First-principles data

transition-state theory on r2SCAN+rVV10 predicts that the reaction [C6H5O]* + HfCl4 → Cl* + [C6H5O]HfCl3 at a full inhibitor layer of phenol (bound by phenol + OH* → C6H5O* + H2O; 4.1 per nm²), less one molecule per cell, on amorphous SiO$_2$ surface with an OH density of 4.1 nm⁻² (1.45 nm² surface unit cell, gas-phase pressure of 10 Pa) (remark: not checked against measurements; an unconfirmed saddle; one patch of a glass that a learned potential made; the slab has a lower form; with estimated vibrations) has a log10(A / s⁻¹) for the reaction from the adsorbed state at 250 °C of 11.4 and a log10 of the forward rate constant from the adsorbed state (s⁻¹) at 250 °C of -0.6. transition-state theory on optB88-vdW//r2SCAN+rVV10 gives tris(cyclopentadienyl)lanthanum adsorbed on bare TiN(100) (1.16 nm² cell, gas at 10 Pa) (remark: not checked against measurements) a log10 θ$_{eq}$ of the intact molecule at 250 °C, neglecting reactions of -2.9. transition-state theory on HSE06-D3(BJ)//r2SCAN+rVV10 gives the reaction Hf(NO3)4 → Hf(NO3)3* + NO3* at a full inhibitor layer of aniline (bound by aniline + OH* → C6H6N* + H2O; 4.2 per nm²), less one molecule per cell, on amorphous HfO$_2$ surface with an OH density of 6.7 nm⁻² (1.19 nm² surface unit cell, gas-phase pressure of 10 Pa) (remark: not checked against measurements; from a constrained structure, not a true saddle; one patch of a glass that a learned potential made; with estimated vibrations) a log10 of the forward rate constant from the adsorbed state (s⁻¹) at 250 °C of 3.1. transition-state theory on rev-vdW-DF2//r2SCAN+rVV10 predicts that the reaction MoCl5 → MoCl4* + Cl* at a full inhibitor layer of C6H6 (bound by C6H6 → C6H5* + ½ H2; 2.7 per nm²) on W (110), bare (1.48 nm² surface unit cell, gas-phase pressure of 10 Pa) (remark: not checked against measurements; each molecule is taken to wait as the bound ion; from a constrained structure, not a true saddle; the adsorbed precursor is ionized, so this holds only at about one per cell; the inhibitors move aside, over an unknown barrier; the product can fall back, so it assumes a further step that takes 1 s; the rate leaves out the wait in a deeper state, so may be far too fast; the top may be a constrained point on the way into the layer; the top may be too high; with estimated vibrations) has a log10 of the net rate per site in s⁻¹ at 250 °C, ignoring competing reactions of -1.2 and a log10 of the net rate per site in s⁻¹ at 400 °C, ignoring competing reactions of -1.2.